Calculated properties

According to r²SCAN on HSE06 geometries, the Sc-Cl pair (Sc(Zr)–Cl(O)) in monoclinic zirconium(IV) oxide (charge -1, spin 1/2, on the O site with 3 Zr at a mean 2.09 Å, about C1 symmetry, nucleus: Zr with 7 O at 2.03 to 2.30 Å, 4.0 Å from the atom with the most spin) (remark: not checked against measurements) has a ⁹¹Zr quadrupole coupling constant C_Q of -27.4 MHz.